DFT results

## 4H-SiC (P63mc), interstitial Pt, 4H polytype, charge -2, atom: Pt with 3 C at 2.03 to 2.38 Å and 5 Si at 2.15 to 2.57 Å, part of the defect
PBEsol ΔSCF on r2SCAN geometries results
remark: such values missed their lab check, which had only other elements
ΔE$_{B}$(Pt 4f) relative to Pt_i (q = 0): -1.26 eV

## Pt(111)/amorphous HfO$_{2}$/Pt(111) stack, Pt atom (bonded to 9 Pt at 2.77 to 3.06 Å and 2 Hf at 2.88 to 3.15 Å; 2.9 Å from the defect's centre; 0.3 Å outside the electrode's outer plane) at H on O's site (1.9 Å into the amorphous HfO2 from the electrode's outer plane) in a stack
PBEsol ΔSCF on r2SCAN geometries results
remark: atoms' shifts narrowly missed their lab check; one small model of the interface; the stack has a lower, rebuilt form; includes a wider rearrangement of the stack; atoms move off their sites
ΔBE of Pt 4f (reference: mean line inside the electrode, defect absent): -0.09 eV
Pt 4f ΔBE (initial-state part, ref. mean BE inside the electrode without the defect): -0.45 eV
final-state shift ΔE$_{final}$(Pt 4f) from the defect-free electrode-interior average: 0.36 eV